First-principles data

| crystal | space group | case | theory | remark | result |
|---|---|---|---|---|---|
| a-Al2O3 with an OH site density of 7.2 sites/nm² | - | reaction O-H* + MoOCl4 → O-MoOCl3* + HCl at a full inhibitor layer of bis(dimethylamino)dimethylsilane (bound by SiMe2(NMe2)2 + H* → SiC4H12N* + C2H7N; 1.8 per nm²), surface cell area 1.11 nm² | HSE06-D3(BJ)//r²SCAN+rVV10 | not checked against measurements; from a constrained structure, not a true saddle; one patch of a glass that a learned potential made; the products lie above the transition state; the slab has a lower form | transition-state energy relative to the separated reactants -0.96 eV; ΔETS, inhibited minus uninhibited surface, each at its best site 0.42 eV |
| Ca3Ga5 | Cmcm | r2SCAN structure, axes a < b < c | LAK | - | ballistic conductance per unit area across the (001) plane 0.187 ×10¹⁵ S/m²; ballistic conductance per unit area across the (100) plane 0.336 ×10¹⁵ S/m²; ballistic conductance per unit area across the (010) plane 0.150 ×10¹⁵ S/m²; ballistic conductance per unit area across the (110) plane 0.314 ×10¹⁵ S/m²; ballistic conductance per unit area across the (101) plane 0.327 ×10¹⁵ S/m²; ballistic conductance per unit area across the (011) plane 0.166 ×10¹⁵ S/m² |
| pristine p(2×2)-reconstructed Si(100) with buckled dimers | - | I atom (bonded to Si; one of 3 alike) of intact adsorbed SiI4, coverage 0.85 × 10¹⁴ cm⁻² | PBEsol ΔSCF on r²SCAN+rVV10 geometries | its lab check passed, but had no case like this; at best metastable, as a reacted form is lower; less sure, as electrons probably drifted into a level that the hole pulls down | I 3d5/2 BE (vs. E_vac of the adsorbate-free surface, one-point calibration to experiment) 625.17 eV |
| gaseous Mo(CO)2(PMe3) | - | name: dicarbonyl(trimethylphosphine)molybdenum | ωB97X-D3(BJ) | - | Hirshfeld atomic charge of Mo 0.35 e; Hirshfeld charge on each CO ligand -0.26 e; Hirshfeld charge on the trimethylphosphine ligand 0.17 e |
| Li and P co-doped wurtzite GaN (12.5% and 12.5% of cation sites, respectively) | - | no applied stress, one SQS realization with cell contents Ga36Li6P6N48, uniformly poled (one domain) | r²SCAN | the same calculation in r2SCAN+rVV10 missed its lab check | d33 piezoelectric coefficient 1.5 pm/V; d31 piezoelectric coefficient -1.1 pm/V; d15 piezoelectric coefficient -2.7 pm/V; effective piezoelectric coefficient d33,f of a clamped film along c 0.93 pm/V |
| methylated amorphous SiO2 (a model of SiOCH), with 2.8 Si-CH3 and 1.4 OH per nm² | - | reaction O-H* + MoO2Cl2 → O-MoO2Cl* + HCl at a full inhibitor layer of acetylacetone (enol) (bound by Hacac + OH* → C5H7O2* + H2O; 0.7 per nm²), 1.45 nm² cell, gas at 10 Pa | transition-state theory on ωB97M-V//r²SCAN+rVV10 | not checked against measurements; one patch of a glass that a learned potential made; the slab may have a lower form; with estimated vibrations | log10(r_net / s⁻¹) per site at 250 °C, competing reactions neglected -14.4; log10(r_net / s⁻¹) per site at 400 °C, competing reactions neglected -11.2; log10(r_net / s⁻¹) per site at 550 °C, competing reactions neglected -9.2 |
| gas-phase reaction Sn(hmds)2 + H2O → Sn(hmds)(OH) + SiMe3(NHSiMe3) | - | hmds: bis(trimethylsilyl)amido | transition-state theory on r²SCAN-D4//PBE0-D3(BJ) | not checked against measurements; the reactants first form a complex; the barrier from the reactants' complex may be much higher | log10(k′/s⁻¹), with k′ the pseudo-first-order rate constant at 100 Pa co-reactant and 200 °C 4.7; log10(k′/s⁻¹), with k′ the pseudo-first-order rate constant at 100 Pa co-reactant and 300 °C 4.2; log10(k′/s⁻¹), with k′ the pseudo-first-order rate constant at 100 Pa co-reactant and 400 °C 3.8 |
| Cu2O | Pn-3m | Al on Cu's site | HSE06 | a further charge may be stable | minimum stable charge state 0.00 e |
| fluorinated rutile SnO2(110) (9.3 F/nm²) | - | ligand transfer F* + AlCl(CH3)2 → CH3* + AlFCl(CH3), which hands CH3 to a top Sn atom (originally bonded to 5 O and 1 F), 1.29 nm² supercell | HSE06-D3(BJ)//r²SCAN+rVV10 | r2SCAN+rVV10 missed its lab check on barriers; a barrierless path may exist; a higher saddle may lie on the way; a lower path may exist; much of the barrier may be the way back from a partly reacted state; other bonds change too; sensitive to the slab's thickness; the path was followed in a higher electronic state | transition-state energy relative to the separated reactants -0.02 eV; reverse barrier from the adsorbed products 1.96 eV |
| wurtzite Al0.83Sc0.17N doped with 12.5% Y on the cation sites | - | unstressed, disorder represented by a single Al34Sc8Y6N48 quasirandom cell | LDA | the same calculation in r2SCAN+rVV10 missed its lab check | kt^2 20.0 % |
| bond-breaking step HCOOH* → CHOH* + oxygen adatom on ruthenium (0001) with a preadsorbed CO density of 5.9 nm⁻² | - | supercell area of 1.02 nm² | rev-vdW-DF2 | not checked against measurements; an adsorbed state may be short-lived | energy of reaction with all species adsorbed separately -0.48 eV |
| bare Rh(111) | - | O atom (bonded to H and O, and to Rh of the surface) of intact adsorbed H2O2, coverage 1.01 per nm² | RPBE ΔSCF on r²SCAN+rVV10 geometries | not checked against measurements; at best metastable, as a reacted form is lower | O 1s BE shift from O bonded to H and O in H2O2 vapor, with the adsorbate-free surface's WF added -2.89 eV |
| O3/CoSi2(111) adsorption system, bare substrate with Si-Co-Si trilayer termination | - | coverage 0.91 per nm², reacted: split into 2 × O (on Si) and O (on Co and Si), 2 O-O bonds opened | rev-vdW-DF2 | not checked against measurements; other products may be lower | E_ads for reactive adsorption from the gas phase (negative if exothermic) -10.96 eV |
| MgO | Fm-3m | B on Mg's site next to interstitial H, charge +2, Cs symmetry, local vibrational mode: the 7th highest of 7, a bend or wag of H across its bond to O | r²SCAN | - | mode frequency (harmonic) 748 cm-1 |
| amorphous multicomponent oxide with In, Ga and Zn cations in a mole ratio of 3:1:1 | - | O atom (bonded to 2 In, 1 Ga and 1 Zn; 3.07 Å from the defect) at an O vacancy (charge +2; the missing O was bonded to 3 In; nearest metals In at 2.2 Å, In at 2.2 Å, In at 2.7 Å, In at 3.4 Å and In at 3.6 Å) | HSE06 on r²SCAN geometries | such values missed their lab check; a learned potential made the glass; includes a lasting rearrangement of the glass | nuclear quadrupole coupling constant C_Q of ¹⁷O -3.20 MHz |
| gaseous Ru(OAc)3⁻ | - | singlet, anion of: tris(acetato)ruthenium | B2GP-PLYP-D3(BJ)//ωB97X-D3(BJ) | - | singlet–triplet electronic energy gap (ET − ES) 0.26 eV |
| the gas-phase reaction Zr(NEtMe)4 → ZrH(NEtMe)3 + MeN=CHMe | - | - | transition-state theory on ωB97M-V//PBE0-D3(BJ) | not checked against measurements; the saddle lies below the separated products | decadic logarithm of k∞ in s⁻¹ at a temperature of 200 °C -4.4; decadic logarithm of k∞ in s⁻¹ at a temperature of 300 °C -1.4; decadic logarithm of k∞ in s⁻¹ at a temperature of 400 °C 0.8 |
| the gas-phase ion-pair formation e⁻ + RuI2(CO)4 → RuI2(CO)3⁻ + CO⁺ + e⁻ | - | - | r²SCAN-D4//ωB97X-D3(BJ) | not checked against measurements | thermodynamic threshold (T = 0 K) 12.16 eV |
| the reaction PO* → O* + P* on Ni-terminated δ-Ni2Si(100) (axes b < a < c) | - | - | harmonic transition-state theory on r²SCAN+rVV10//rev-vdW-DF2 | the same calculation in rev-vdW-DF2 missed its lab check on barriers; the surface itself rearranges | log₁₀(k_−1/s⁻¹), reverse step, per site with θ = 1 for each reacting adsorbate, T = 300 °C 6.7 |
| amorphous SiO2 (OH/Si = 1/6, modeled as Si36O75H6) | - | one Ar atom | PBE0-D3(BJ) on r²SCAN+rVV10 geometries | not checked against measurements; the glass is a bond-switching model | solution energy E_sol at the lowest-energy site (gas-phase reference, negative = bound, median over 5 simulation cells) -0.23 eV |
| bare Mo(110) | - | reaction Hf(NMe2)4 → C8H23HfN4* + H* (by C-H scission; Hf(NMe2)4 = tetrakis(dimethylamido)hafnium) at a full inhibitor layer of bis(dimethylamino)dimethylsilane (bound by SiMe2(NMe2)2 → SiC6H17N2* + ½ H2; 2.0 per nm²), less one molecule per cell,, 1.54 nm² cell | rev-vdW-DF2//r²SCAN+rVV10 | not checked against measurements; an unconfirmed saddle; the inhibitors move aside, over an unknown barrier | transition-state energy relative to the separated reactants -0.44 eV; surface reaction barrier starting from the adsorbed state 0.60 eV; ΔETS, inhibited minus uninhibited surface, each at its best site 2.38 eV |
| perovskite-phase NaTaO3 | - | (001) film at -3% biaxial strain, space group Pna21 | r²SCAN+rVV10 | not checked against measurements | effective number of neighbours coordinating tantalum 5.9; maximum displacement d_max of Ta from its ideal site 0.07 angstrom; maximum displacement d_max of O from its ideal site 0.55 angstrom |
| isolated W adatom on W(110) with in-surface Zn at a concentration of 1/4 ML | - | - | PBEsol | not checked against measurements; the added element's arrangement is assumed | lowest-barrier direction's hop activation energy 1.854 eV |
| the gas-phase reaction [Ga(NH2)3]2 → 2 Ga(NH2)3 | - | - | CCSD(T)//PBE0-D3(BJ) | not checked against measurements | ΔH_298K of dissociation 164.2 kJ mol⁻¹ |
| interstitial H near the interface of SiO2 on Si(111) | - | 9.0 Å into the Si from interface 2, bonded to 2 Si at charge +1, bonded to 1 Si at charge -1 | HSE06 | one site in one model; this method missed its lab check | +1/-1 trap level above the silicon valence band edge 0.81 eV; (+1/-1) charge transition level below the CBM of Si 0.32 eV; Et − Ev (+1/-1), a-SiO2 4.46 eV; energy from the +1/-1 transition level up to the amorphous SiO2 CBM 3.02 eV |
| Pca2₁ HfO2 with 3.12% Sr on cation sites, compensated by vacancies on 1.56% of O sites | - | (111) film, +1% biaxial strain, Hf31SrO63 SQS cell, homogeneous polarization switching via Pbcm with O crossing the cation planes | PBEsol | the same calculation in r2SCAN+rVV10 missed its lab check; real films switch at far lower fields | intrinsic Ec from the steepest slope of the path (forward) 20.4 MV/cm; intrinsic coercive field for backward switching, from the steepest slope of the energy path 18.5 MV/cm |
| gas-phase abstraction Ru(CH2CHCHCH2)(PhEt) + H → Ru(cyclo[C(CHCH3)CHCHCHCHCH])(CH2CHCHCH2) + H2 | - | PhEt: ethylbenzene | r²SCAN-D4//ωB97X-D3(BJ) | the same calculation in ωB97M-V missed its lab check on transition metals' reaction enthalpies | ΔrH(298 K) -79.4 kJ mol⁻¹ |
| CCHNC/CoSi(100) with mixed Co/Si termination | - | - | RPBE//rev-vdW-DF2 | the same calculation in rev-vdW-DF2 missed its lab check | formation energy (gas-phase references: CH4, NH3, H2) 6.37 eV |
| Hf(NMe2)4 adsorbed on bare NiSi(010), in the setting Pnma, whose b is the shortest axis | - | adsorbed without dissociation, 0.44/nm² | r²SCAN+rVV10 | partly dissociated, with a bond stretched by over 18%; the thin slab distorts; the surface is metastable, as it has a lower form | total Bader charge summed over the adsorbate atoms, net of nuclear charge -0.34 e; adsorbate-induced work-function shift, Δφ -0.96 eV |
| BuOH adsorbed on amorphous Si2N2O with 1.7 NH2, 3.4 OH and 3.4 NH per nm² | - | coverage 0.85 per nm², intact | r²SCAN+rVV10 | one small patch, and a learned potential made the glass; the surface is metastable, as it has a lower form | total Bader charge summed over the adsorbate atoms, net of nuclear charge 0.01 e; vacuum-level change caused by the adsorbate -0.25 eV |
| fourth transition state in the aqueous cleavage of the Si-O bond of Si(OPO(OH)2)(OSiH3)2-OSiH3 (a cluster model of SiO2) by water | - | 3 further explicit waters, in pure water, associative path; at this point: Si-O breaks | ωB97M-V/SMD//B3LYP-D4 | - | Wiberg bond order (WBO) of the silicon–oxygen bond to the leaving group 0.20; IAO charge on the central Si atom 1.90 e; IAO charge q(O) of the leaving atom -0.87 e |
| gaseous Nb(OMe) | - | name: methoxoniobium | ωB97M-V//ωB97X-D3(BJ) | the triplet is spin-contaminated, so the true gap may differ much | relative electronic energy of the triplet (quintet = 0) 0.18 eV |